Within PBEsol+SOC, paramontroseite VO2 (Pnma, No. 62) is found to have a net magnetic moment of 0.3 μB per atom.
NbSn2S5Se (P3m1) was studied in r²SCAN+rVV10, where its density of states within about 0.2 eV of the Fermi level equals 0.262 states/eV per atom.
GaVSe4 (P21212, No. 18) was studied in r2SCAN (remark: doubtful), where its volume equals 21 Å³ per atom.
Na2CuF4 (P21/c, No. 14) ((010) in-plane biaxial strain of +2.4%, no out-of-plane cell relaxation) was studied in PBEsol, where its net magnetic moment equals 0.1 μB per atom.